Calculated properties

O4 Ta1 W1 [I-4m2, no. 119] was studied in PBEsol, where its wavenumber of the lowest-lying optical phonon at the Brillouin zone centre (negative if imaginary) equals 120.2 cm-1.

Within PET-OMat-S (machine-learned potential), Cd3 Zr1 [Pm-3m, no. 221] is found to have a wavenumber of the lowest-lying optical phonon at the Brillouin zone centre (negative if imaginary) of 92.99 cm-1.

BeZnO2 [P3m1] was studied in PBE, where its wavenumber of the lowest-lying optical phonon at the Brillouin zone centre (negative if imaginary) equals 178.9 cm-1, its average ε_∞ equals 3.849, its n_avg (long-wavelength limit, mean over directions) equals 1.962 and its birefringence (n_e − n_o) equals 0.053.

K1 Mg1 Sb1 [P4/nmm, no. 129] was studied in PBEsol+D3(BJ), where its wavenumber of the lowest-lying optical phonon at the Brillouin zone centre (negative if imaginary) equals 77.45 cm-1.

Cu1 K1 N2 Pb1 [P-4m2, no. 115] was studied in PET-MAD-S 1.6 (machine-learned potential), where its wavenumber of the lowest-lying optical phonon at the Brillouin zone centre (negative if imaginary) equals -30.15 cm-1.

rhombohedral Sb [R-3m] (+1.2% biaxial strain in the (0001) plane) was studied in PET-OMat-S (machine-learned potential), where its wavenumber of the lowest-lying optical phonon at the Brillouin zone centre (negative if imaginary) equals 111.9 cm-1.

An atomically thin sheet of Br1 I1 Sn1 was studied in PBE, where its wavenumber of the lowest-lying optical phonon at the Brillouin zone centre (negative if imaginary) equals 54.30 cm-1.

alpha-diplatinum silicide (ε_biax = +1.2% in the (110) plane) was studied in MACE-MPA-0 (machine-learned potential) (remark: doubtful), where its wavenumber of the lowest-lying optical phonon at the Brillouin zone centre (negative if imaginary) equals 140.6 cm-1.

Within revPBE, LiInTe2 (lithium indium telluride) [P-4m2, no. 115] is found to have a wavenumber of the lowest-lying optical phonon at the Brillouin zone centre (negative if imaginary) of 47.36 cm-1.

Within PBE+D3(BJ), In4 S1 Se3 [P3m1, no. 156] is found to have a wavenumber of the lowest-lying optical phonon at the Brillouin zone centre (negative if imaginary) of 18.57 cm-1.

Within r2SCAN, Al1 As1 Ga2 P2 [P3m1, no. 156] is found to have a wavenumber of the lowest-lying optical phonon at the Brillouin zone centre (negative if imaginary) of 69.26 cm-1, an average ε_∞ of 9.143 and a n_avg (long-wavelength limit, mean over directions) of 3.024.

Within LDA, L21 LaCu2In is found to have a wavenumber of the lowest-lying optical phonon at the Brillouin zone centre (negative if imaginary) of 86.10 cm-1.

Within MACE-MPA-0 (machine-learned potential), 2H-copper indium oxide [P63/mmc, no. 194] ((0001)-plane biaxial strain: -3.6%, cell clamped out of plane) is found to have a wavenumber of the lowest-lying optical phonon at the Brillouin zone centre (negative if imaginary) of 29.11 cm-1.

BaPbCu2O4 [Amm2] was studied in MACE-MPA-0 (machine-learned potential), where its wavenumber of the lowest-lying optical phonon at the Brillouin zone centre (negative if imaginary) equals -145.3 cm-1.

In experiments on unstrained PbI2 (P-3m1), the electronic permittivity is 6.1 (in the basal plane, infrared reflectivity) and the refractive index is 2.7. 2H-lead(II) iodide [P-3m1, no. 164] (ε_biax = -2.25% in the (0001) plane) was studied in PBE+D3(BJ), where its wavenumber of the lowest-lying optical phonon at the Brillouin zone centre (negative if imaginary) equals 64.91 cm-1, its average ε_∞ equals 6.367 and its n_avg (long-wavelength limit, mean over directions) equals 2.523.

Within WC, cubic VFeSb (at the lattice parameters of NbFeSb) is found to have a wavenumber of the lowest-lying optical phonon at the Brillouin zone centre (negative if imaginary) of 180.6 cm-1.

Within PBEsol, corundum-type indium(III) oxide (+4.5% [1-100]/[0001] shear strain) is found to have a wavenumber of the lowest-lying optical phonon at the Brillouin zone centre (negative if imaginary) of 119.7 cm-1.

Al6 N5 Sb1 [P3m1, no. 156] was studied in PET-MAD-S 1.6 (machine-learned potential), where its wavenumber of the lowest-lying optical phonon at the Brillouin zone centre (negative if imaginary) equals 38.26 cm-1.

Be1 Mg1 Te4 [P21/c, no. 14] was studied in PET-OMAD-S (machine-learned potential), where its wavenumber of the lowest-lying optical phonon at the Brillouin zone centre (negative if imaginary) equals 54.65 cm-1.

Ba2 La1 O6 Ta1 [Pmm2, no. 25] was studied in PBEsol, where its wavenumber of the lowest-lying optical phonon at the Brillouin zone centre (negative if imaginary) equals 32.48 cm-1, its average ε_∞ equals 4.215 and its n_avg (long-wavelength limit, mean over directions) equals 2.053.

Mg4S2SeTe [P3m1] was studied in r2SCAN, where its wavenumber of the lowest-lying optical phonon at the Brillouin zone centre (negative if imaginary) equals 39.44 cm-1.

Bi1 Li1 O6 W1 [Imma, no. 74] was studied in PET-MAD-S 1.6+D3(BJ) (machine-learned potential), where its wavenumber of the lowest-lying optical phonon at the Brillouin zone centre (negative if imaginary) equals -248.4 cm-1.

Cs1 F5 Pb1 Sn1 [Fmmm, no. 69] was studied in PET-MAD-S 1.6 (machine-learned potential), where its wavenumber of the lowest-lying optical phonon at the Brillouin zone centre (negative if imaginary) equals -151.8 cm-1.

Cu2 Ta1 Ti1 [Fm-3m, no. 225] was studied in PBE, where its wavenumber of the lowest-lying optical phonon at the Brillouin zone centre (negative if imaginary) equals 124.4 cm-1.